an SnS-type monolayer of Pb2STe (Pb and S above, Pb and Te below), relaxed from a polar start; r²SCAN+rVV10 (remark: not checked against measurements; another form is lower than the polar one); armchair-direction cell parameter 4.596 Å; a_zigzag 4.402 Å; thickness d (outermost atomic plane to outermost atomic plane) 2.97 Å; cation off-centering along the armchair direction 0.282 Å; 2D in-plane polarisation 181 pC/m; electric potential of the vacuum above relative to the vacuum below 0.235 V
an SnS-type monolayer of Pb2SSe (Pb and S above, Pb and Se below), relaxed from a polar start; r²SCAN+rVV10 (remark: not checked against measurements); armchair-direction cell parameter 4.316 Å; a_zigzag 4.281 Å; thickness d (outermost atomic plane to outermost atomic plane) 2.85 Å; cation off-centering along the armchair direction 0.126 Å; 2D in-plane polarisation 97 pC/m; electric potential of the vacuum above relative to the vacuum below 0.093 V
2D PbS (monolayer, SnS prototype), initialized with a polar distortion and relaxed; DFT-PBEsol (remark: not checked against measurements; it has no polar well); armchair-direction cell parameter 4.167 Å; a_zigzag 4.167 Å; thickness d (outermost atomic plane to outermost atomic plane) 2.81 Å; cation off-centering along the armchair direction -0.001 Å